We ran r2SCAN on an O atom (bonded to 1 In and 2 Ga at 1.88 to 2.15 Å) in amorphous phase of In-Ga-Zn-O with 1:2:1 cation stoichiometry (quenched sample no. 7, free of defects) (remark: such values missed their lab check; a learned potential made the glass; the sign means little, as η is near 1) and found that its ¹⁷O quadrupole coupling constant (C_Q) is 3.69 MHz and its η<sub>Q</sub> is 0.97.

When an O atom (bonded to 1 In and 2 Ga at 1.83 to 2.07 Å) in amorphous indium gallium oxide with an atomic In:Ga ratio of 1:1 (quenched sample no. 7, free of defects) is calculated with HSE06 on r2SCAN geometries (remark: such values missed their lab check; a learned potential made the glass), the ¹⁷O quadrupole coupling constant (C_Q) is 5.77 MHz.

When an O atom (bonded to 2 In and 2 Zn at 1.99 to 2.20 Å) in amorphous In-Zn oxide (In:Zn = 2:1) (defect-free, quenched sample 5) is calculated with HSE06 on r2SCAN geometries (remark: such values missed their lab check; a learned potential made the glass), the ¹⁷O quadrupole coupling constant (C_Q) is 4.08 MHz.

We ran HSE06 on r2SCAN geometries on an O atom (bonded to 2 Ga and 1 Zn; 3.03 Å from the defect) at interstitial H (charge +1; as a hydroxyl; nearest metals Ga at 2.2 Å, Ga at 2.4 Å, Ga at 2.6 Å, Ga at 3.1 Å and Zn at 3.3 Å) in amorphous Ga-Zn oxide (Ga:Zn = 2:1) (remark: such values missed their lab check; a learned potential made the glass) and found that its ¹⁷O quadrupole coupling constant (C_Q) is 5.15 MHz.

We ran r2SCAN on an O atom (bonded to 1 In, 1 Ga and 2 Zn; 3.80 Å from the defect) at interstitial H (charge +1; as a hydroxyl; nearest metals Zn at 2.3 Å, Ga at 2.5 Å, Ga at 2.6 Å, In at 2.6 Å and In at 2.9 Å) in amorphous phase of In-Ga-Zn-O with 2:1:3 cation stoichiometry (remark: such values missed their lab check; a learned potential made the glass) and found that its ¹⁷O quadrupole coupling constant (C_Q) is 2.42 MHz and its η<sub>Q</sub> is 0.70.

When an O atom (bonded to 1 In and 3 Zn; 2.76 Å from the defect) at interstitial H (charge +1; as a hydroxyl; nearest metals Zn at 2.4 Å, Zn at 2.4 Å, Zn at 2.5 Å, In at 2.8 Å and Ga at 2.8 Å) in amorphous phase of In-Ga-Zn-O with 1:3:6 cation stoichiometry is calculated with LAK on r2SCAN geometries (remark: such values missed their lab check; a learned potential made the glass; includes a lasting rearrangement of the glass), the ¹⁷O quadrupole coupling constant (C_Q) is -2.11 MHz.

When an O atom (neighbours Ga at 1.88 Å (which has 4 O), Zn at 1.95 Å (4 O), Zn at 1.99 Å (4 O), Zn at 2.24 Å (5 O); 2.49 Å from the defect) at an O vacancy with one H 2.4 Å away (charge -1; as H on metal; the missing O was bonded to 4 Zn; the metals nearest to the vacant site are Zn at 1.6 Å, Zn at 1.6 Å, Zn at 1.8 Å, Zn at 2.3 Å and Zn at 3.2 Å) in amorphous gallium zinc oxide with an atomic Ga:Zn ratio of 1:5 is calculated with HSE06 on r2SCAN geometries (remark: such values missed their lab check; a learned potential made the glass; the structure isn't a minimum in HSE06; it may ionize in a larger cell; metals trap two of the electrons, and in HSE06 such forms are almost never as stable as charge +1), the ¹⁷O quadrupole coupling constant (C_Q) is -3.52 MHz and the η<sub>Q</sub> is 0.57.

When an O atom (bonded to 2 In and 2 Zn; 3.25 Å from the defect) at interstitial H (charge -1; as H on metal; nearest metals Zn at 1.6 Å, Zn at 1.7 Å, In at 3.1 Å, In at 3.4 Å and Zn at 3.4 Å) in amorphous phase of In-Ga-Zn-O with 5:1:6 cation stoichiometry is calculated with LAK on r2SCAN geometries (remark: such values missed their lab check; a learned potential made the glass; usually not the lowest form at this charge; includes a lasting rearrangement of the glass), the ¹⁷O quadrupole coupling constant (C_Q) is 2.51 MHz.